DFT results

compound & symmetry & system & method & remark & surface energy [J/m²] \\
\hline
CoScTe (cobalt scandium telluride) & F$\bar{4}$3m, No. 216 & (111) face, spin polarisation off & DFT-PBEsol & may be polar & 1.47 \\